Calculated properties

ordered Hf0.5Ti0.5Te2 (space group No. 10), under 6 GPa / r²SCAN+rVV10 / density of states within about 0.2 eV of the Fermi level: 0.321 states/eV per atom
HfZrCTe (space group P-6m2) / HSE / density of states within about 0.2 eV of the Fermi level: 0.196 states/eV per atom
MgY2In (space group No. 225) / HSE / density of states within about 0.2 eV of the Fermi level: 0.491 states/eV per atom / mean Fermi velocity: 4.399 10⁵ m/s
Nb2Cr3Mo (space group No. 166), (0001) plane strained biaxially by +1% / HSE / density of states within about 0.2 eV of the Fermi level: 0.603 states/eV per atom / energy relative to the unstrained cell: 3.072 meV/atom / mean in-plane stress, positive in tension: 3.318 GPa